Formula & Space group & System & Functional & Result & measured \\
\hline
Ti$_3$Mo & Fm$\bar{3}$m & - & GGA-PBE & magnetization M 0.52 μB per atom & - \\
LiNpBi & P4/nmm & - & r²SCAN & magnetization M 1.64 μB per atom & - \\
CaLaAlO$_4$ & I4mm & - & HSE06 & theoretical minimum direct band gap 4.98 eV; mass density 5.33 g/cm3; E$_{compound}$ − E$_{competing}$ phases 25 meV/atom & - \\
titanium(III) fluoride & Cmmm & - & r2SCAN+U & maximum atomic magnetic moment μ$_{max}$ 0.72 Bohr magnetons; μ_0M_s 0.00 T; energy gain of the FM state over the most stable alternative spin configuration -17 meV per magnetic atom & - \\
PON & P-1 & - & r2SCAN+rVV10 & mass density 2.29 g/cm3; atomisation energy per atom 5.02 eV atom⁻¹ & - \\
cryolite-type trisodium yttrium hexafluoride & - & - & HSE06 & theoretical bandgap energy 8.88 eV & - \\
PrMgCo$_4$ & F$\bar{4}$3m & - & r²SCAN & mass density 7.34 g/cm3; E$_{compound}$ − E$_{competing}$ phases 119 meV/atom & - \\
(AsCl3)(AsOCl3) & Cm & - & r2SCAN+rVV10 & average volume per atom 30.1 A^3/atom & - \\
Eu$_3$Cu$_2$P$_2$N & R$\bar{3}$m & - & r²SCAN & theoretical bandgap energy 0.00 eV & - \\
SrCa$_2$Bi$_2$ & Pnma & - & r2SCANh & theoretical minimum direct band gap 1.01 eV; mass density 5.37 g/cm3; E$_{compound}$ − E$_{competing}$ phases 52 meV/atom & - \\
D0a NbNi$_3$ & - & - & r²SCAN & magnetization M 0.00 μB per atom & - \\
defect chalcopyrite HgAl$_2$Se$_4$ & - & - & GGA-PBE & ΔH$_f$ -0.70 eV atom⁻¹ & - \\
Hf$_2$Re$_2$SiH$_5$ & P4/nmm & - & r²SCAN & magnetization M 0.00 μB per atom & - \\
CrAs & P63/mmc & - & r²SCAN & maximum atomic magnetic moment μ$_{max}$ 2.84 Bohr magnetons; μ_0M_s 0.00 T; abs((N_↑ − N_↓)/(N_↑ + N_↓)) at E$_F$ 0.0 %; energy gain of the FM state over the most stable alternative spin configuration -26 meV per magnetic atom & CrAs (MnP type, Pnma): ordered moment 1.67 μB (for Cr, double helix); CrAs (zincblende, F-43m): saturation magnetisation 0.704 T \\
Cs$_2$Zr(PO$_4$)$_2$ & P$\bar{3}$m1 & - & r²SCAN & average volume per atom 18.8 A^3/atom & - \\
TaRe$_6$B$_3$ & P6$_3$mc & - & r²SCAN & bulk modulus K 362 GPa & - \\
CaMgRhH$_5$ & P4/nmm & - & r²SCAN & ΔH$_f$ -0.54 eV atom⁻¹ & - \\
antifluorite potassium hexachloropalladate & - & - & HSE06 & theoretical minimum direct band gap 2.18 eV & - \\
Rh$_2$VSn & Fm$\bar{3}$m & - & GGA-PBE & maximum atomic magnetic moment μ$_{max}$ 1.63 Bohr magnetons; μ_0M_s 0.48 T; abs((N_↑ − N_↓)/(N_↑ + N_↓)) at E$_F$ 60 %; energy gain of the FM state over the most stable alternative spin configuration 30 meV per magnetic atom & - \\
Cd2P2Se6 & R-3 & - & r²SCAN & magnetization M 0.00 μB per atom & - \\
dicalcium magnesium disilicate & P2$_1$/c & - & G0W0 from r2SCAN & theoretical minimum direct gap minus fundamental gap from G0W0, excluding exciton binding 0.00 eV & - \\
CsKCoF$_6$ & F$\bar{4}$3m & - & HSE06 & theoretical minimum direct band gap 3.87 eV & - \\
TlCoF$_6$ & P$\bar{1}$ & transition: Néel & r2SCAN+U fit to orders, Monte Carlo & antiferromagnetic ordering temperature T_N by total-energy mapping 15 K & - \\
Ba$_2$MoO$_5$ & Pnma & - & r2SCAN+rVV10 & average volume per atom 15.0 A^3/atom & - \\
Mg$_2$NiZn & C2/m & - & r²SCAN & average volume per atom 16.3 A^3/atom & - \\
SrMn$_2$O$_4$ & Cmmm & - & r²SCAN & magnetization M 0.00 μB per atom & - \\
BaZn$_2$P$_2$ & Pnma & - & r²SCAN & mass density 5.17 g/cm3; E$_{compound}$ − E$_{competing}$ phases -119 meV/atom; atomisation energy per atom 3.20 eV atom⁻¹ & - \\
IrZnGe & Pnma & - & r²SCAN & mass density 12.40 g/cm3; atomisation energy per atom 4.37 eV atom⁻¹; N(E$_F$) 0.195 per eV per atom & - \\
PdPtSe$_2$ & P4$_2$/m & - & r²SCAN & elastic shear modulus 32 GPa; Young's modulus 88 GPa & - \\
CoNi14In7 & C2/m & double counting: fixed, kelvin: 600 & PBEsol+DMFT at 600 K with a fixed double counting & minimum of the magnetic-ion character at the VBM and at the CBM (DMFT, 0 if gapless or if the gap is set by a wide band) 0.0 % & - \\
CoFe$_2$Se$_4$ & I$\bar{4}$ & - & r²SCAN & maximum atomic magnetic moment μ$_{max}$ 3.50 Bohr magnetons; μ_0M_s 0.21 T & - \\
AgZnAsS$_4$ & I$\bar{4}$ & - & HSE06 & theoretical minimum direct band gap 2.78 eV & - \\